First-principles data

r2SCAN+U run on Mg2NiO3 (space group No. 164), at 600 K finished: lattice thermal conductivity within one 100 nm grain (a) = 9.8 W/(m K), lattice thermal conductivity within one 100 nm grain (b) = 9.8 W/(m K), lattice thermal conductivity within one 100 nm grain (c) = 5.4 W/(m K)
r2SCAN+U run on Mg2Ni2Ta2O9 (space group No. 165), at 600 K finished: lattice thermal conductivity within one 100 nm grain (a) = 3.1 W/(m K), lattice thermal conductivity within one 100 nm grain (b) = 3.1 W/(m K), lattice thermal conductivity within one 100 nm grain (c) = 2.6 W/(m K)
DFT-r2SCAN run on HgBeSe2 (space group No. 122), at 300 K finished: lattice thermal conductivity within one 100 nm grain (a) = 0.98 W/(m K), lattice thermal conductivity within one 100 nm grain (b) = 0.98 W/(m K), lattice thermal conductivity within one 100 nm grain (c) = 0.79 W/(m K)
DFT-r2SCAN run on CuMg2V2O8 (space group No. 14), at 600 K finished: lattice thermal conductivity within one 100 nm grain (a) = 2.7 W/(m K), lattice thermal conductivity within one 100 nm grain (b) = 2.8 W/(m K), lattice thermal conductivity within one 100 nm grain (c) = 2.6 W/(m K)
DFT-r2SCAN run on Ca3Cu2O5 (space group No. 71), at 600 K finished: lattice thermal conductivity within one 100 nm grain (a) = 3.4 W/(m K), lattice thermal conductivity within one 100 nm grain (b) = 4.0 W/(m K), lattice thermal conductivity within one 100 nm grain (c) = 2.8 W/(m K)
DFT-r2SCAN run on Zn2GeSiN4 (space group No. 121), at 600 K finished: lattice thermal conductivity within one 100 nm grain (a) = 13 W/(m K), lattice thermal conductivity within one 100 nm grain (b) = 13 W/(m K), lattice thermal conductivity within one 100 nm grain (c) = 9.4 W/(m K)
DFT-r2SCAN run on Li2GaAlSe4 (space group No. 82), at 600 K finished: lattice thermal conductivity within one 100 nm grain (a) = 2.5 W/(m K), lattice thermal conductivity within one 100 nm grain (b) = 2.5 W/(m K), lattice thermal conductivity within one 100 nm grain (c) = 3.3 W/(m K)
r2SCAN+rVV10 run on Ba3In2P4 (space group No. 58), at 600 K finished: lattice thermal conductivity within one 100 nm grain (a) = 0.83 W/(m K), lattice thermal conductivity within one 100 nm grain (b) = 0.91 W/(m K), lattice thermal conductivity within one 100 nm grain (c) = 1.6 W/(m K)
DFT-r2SCAN run on KP4N7 (space group No. 62), at 600 K finished: lattice thermal conductivity within one 100 nm grain (a) = 4.1 W/(m K), lattice thermal conductivity within one 100 nm grain (b) = 3.9 W/(m K), lattice thermal conductivity within one 100 nm grain (c) = 4.6 W/(m K)
DFT-r2SCAN run on olivine-type NaTbGeO4, at 600 K finished: lattice thermal conductivity within one 100 nm grain (a) = 1.6 W/(m K), lattice thermal conductivity within one 100 nm grain (b) = 2.3 W/(m K), lattice thermal conductivity within one 100 nm grain (c) = 1.7 W/(m K)
DFT-r2SCAN run on otavite (CdCO3) (space group R-3c), at 300 K finished: lattice thermal conductivity within one 100 nm grain (a) = 3.5 W/(m K), lattice thermal conductivity within one 100 nm grain (b) = 3.5 W/(m K), lattice thermal conductivity within one 100 nm grain (c) = 3.1 W/(m K)
DFT-r2SCAN run on CaMg2Ti2O7 (space group No. 36), at 300 K finished: lattice thermal conductivity within one 100 nm grain (a) = 2.8 W/(m K), lattice thermal conductivity within one 100 nm grain (b) = 3.7 W/(m K), lattice thermal conductivity within one 100 nm grain (c) = 3.3 W/(m K)
DFT-r2SCAN run on HfSnO4 (space group No. 119), at 600 K finished: lattice thermal conductivity within one 100 nm grain (a) = 8.7 W/(m K), lattice thermal conductivity within one 100 nm grain (b) = 8.7 W/(m K), lattice thermal conductivity within one 100 nm grain (c) = 3.8 W/(m K)
DFT-r2SCAN run on Ho2O3 (space group No. 12), at 300 K finished: lattice thermal conductivity within one 100 nm grain (a) = 2.7 W/(m K), lattice thermal conductivity within one 100 nm grain (b) = 3.7 W/(m K), lattice thermal conductivity within one 100 nm grain (c) = 2.6 W/(m K)
DFT-r2SCAN run on Li2Ti6O13 (space group No. 12), at 300 K finished: lattice thermal conductivity within one 100 nm grain (a) = 2.5 W/(m K), lattice thermal conductivity within one 100 nm grain (b) = 5.0 W/(m K), lattice thermal conductivity within one 100 nm grain (c) = 3.9 W/(m K)
r2SCAN+rVV10 run on CrPS4 (space group C2/m), at 600 K finished: lattice thermal conductivity within one 100 nm grain (a) = 5.7 W/(m K), lattice thermal conductivity within one 100 nm grain (b) = 3.7 W/(m K), lattice thermal conductivity within one 100 nm grain (c) = 0.62 W/(m K)